Computed values

MgZnSe2 (space group P-4m2), P on Zn's site, an ordered alloy / r2SCAN+rVV10 / local magnetic moment on the P atom in charge state +2, within its PAW sphere 0.13 μ_B / local magnetic moment on the P atom in charge state 0, within its PAW sphere 0.29 μ_B / local magnetic moment on the P atom in charge state -2, within its PAW sphere 0.32 μ_B